compound & system & functional & remark & energy relative to the polar o-phase (Pca2_1) [meV per formula unit] \\
\hline
Hf$_{0.5}$Zr$_{0.5}$O$_{2}$ with the monoclinic P21/c structure and 3.12% cationic substitution by C & relaxed lattice parameters and positions (zero stress), one Zr$_{16}$Hf$_{15}$CO$_{64}$ SQS, no configurational averaging & HSE06 on r2SCAN+rVV10 geometries & not checked against measurements & -70.0 \\
Sc/Nb co-doped tetragonal HfO$_{2}$ (P42/nmc) with 3.12% Sc and 3.12% Nb on the cation sites & relaxed lattice parameters and positions (zero stress), one Hf$_{30}$ScNbO$_{64}$ SQS, no configurational averaging & DFT (PBEsol) & the same calculation in r2SCAN+rVV10 missed its lab check & 69.7 \\
monoclinic HfO$_{2}$ of space group P21/c doped with Gd (6.25% of cation sites) and Sc (6.25% of cation sites), compensated by vacancies on 3.12% of O sites & relaxed lattice parameters and positions (zero stress), one Hf$_{28}$Gd$_{2}$Sc$_{2}$O$_{62}$ SQS, no configurational averaging & DFT-LDA & not checked against measurements & -33.9 \\
HfO$_{2}$ with the monoclinic P21/c structure and 50% cationic substitution by Zr & relaxed lattice parameters and positions (zero stress), one Hf$_{16}$Zr$_{16}$O$_{64}$ SQS, no configurational averaging & DFT (PBEsol) & not checked against measurements & -56.5 \\
antipolar orthorhombic (Pbca) Hf0.5Zr0.5O2 with Mn on 9.38% of the cation sites and compensating vacancies on 4.69% of the O sites & stress-free, one quasi-random Zr15Hf14Mn3O61 cell & r2SCAN+rVV10 & not checked against measurements & -15.8 \\
Sn:ZrO$_{2}$, monoclinic P21/c, with Sn on 6.25% of cation sites and uncompensated V_O on 3.12% of O sites & relaxed lattice parameters and positions (zero stress), one Zr$_{30}$Sn$_{2}$O$_{62}$ SQS, no configurational averaging & r2SCAN meta-GGA & not checked against measurements & -28.5 \\
antipolar orthorhombic (Pbca) ZrO2 with Sc on 3.12% of the cation sites and Ta on 3.12% of the cation sites & stress-free, one quasi-random Zr30ScTaO64 cell & r2SCAN meta-GGA & not checked against measurements & -10.0 \\
Al/F co-doped o-HfO$_{2}$ (nonpolar Pbcn, Al on 12.5% of cation sites, F on 6.25% of anion sites) & relaxed lattice parameters and positions (zero stress), one Hf$_{28}$Al$_{4}$O$_{60}$F$_{4}$ SQS, no configurational averaging & DFT (PBEsol) & not checked against measurements; a more distorted form of the stress-free polar phase is lower & -4.3 \\
Zn:ZrO$_{2}$ in the antipolar Pbca phase, 6.25 cation% Zn, with compensating V_O on 3.12% of O sites & relaxed lattice parameters and positions (zero stress), one Zr$_{30}$Zn$_{2}$O$_{62}$ SQS, no configurational averaging & r2SCAN meta-GGA & not checked against measurements & -4.8 \\
undoped tetragonal Hf$_{0.25}$Zr$_{0.75}$O$_{2}$ (P42/nmc) with charge-uncompensated vacancies on 6.25% of O sites & relaxed lattice parameters and positions (zero stress), one Zr$_{24}$Hf$_{8}$O$_{60}$ SQS, no configurational averaging & r2SCAN+rVV10 & this method missed its lab check & 24.3 \\
P42/nmc tetragonal ZrO$_{2}$:(Al,F), Al on 3.12% of cation sites, F on 1.56% of anion sites & relaxed lattice parameters and positions (zero stress), one Zr$_{31}$AlO$_{63}$F SQS, no configurational averaging & DFT-LDA & the same calculation in r2SCAN+rVV10 missed its lab check & 0.5 \\
tetragonal (P42/nmc) Hf0.5Zr0.5O2 with N on 9.38% of the anion sites and compensating vacancies on 4.69% of the O sites & stress-free, one quasi-random Hf16Zr16O55N6 cell & DFT-LDA & the same calculation in r2SCAN+rVV10 missed its lab check; a more distorted form of the stress-free polar phase is lower & -61.8 \\
monoclinic HfO$_{2}$ of space group P21/c doped with La (6.25% of cation sites) and Gd (6.25% of cation sites), compensated by vacancies on 3.12% of O sites & relaxed lattice parameters and positions (zero stress), one Hf$_{28}$La$_{2}$Gd$_{2}$O$_{62}$ SQS, no configurational averaging & r2SCAN meta-GGA & not checked against measurements & -24.7 \\
tetragonal (P42/nmc) Hf0.5Zr0.5O2 with Gd on 3.12% of the cation sites, Sc on 3.12% of the cation sites and compensating vacancies on 1.56% of the O sites & stress-free, one quasi-random Hf15Zr15GdScO63 cell & DFT (PBEsol) & the same calculation in r2SCAN+rVV10 missed its lab check & 20.1 \\
ZrO$_{2}$ + 12.5 at.% Ce (cation basis), orthorhombic Pbca, antipolar & relaxed lattice parameters and positions (zero stress), one Zr$_{28}$Ce$_{4}$O$_{64}$ SQS, no configurational averaging & r2SCAN meta-GGA & not checked against measurements & -0.6 \\
Lu,Nb:HfO$_{2}$, orthorhombic Pbcn, 12.5% Lu + 12.5% Nb on cation sites & relaxed lattice parameters and positions (zero stress), one Hf$_{24}$Lu$_{4}$Nb$_{4}$O$_{64}$ SQS, no configurational averaging & r2SCAN meta-GGA & not checked against measurements & 8.1 \\